Ba3SrSi8 (barium strontium silicide) [R32]
functional: PBE0
remark: doubtful: it includes the strain energy of another functional's geometry
energy of mixing from BaSi2 and SrSi2 in the P4332 structure: 1.122 meV/atom

BaSrSi4 (barium strontium silicide) [C2221]
functional: DFT-HSE06
remark: doubtful: it includes the strain energy of another functional's geometry
energy of mixing from BaSi2 and SrSi2 in the P4332 structure: 2.355 meV/atom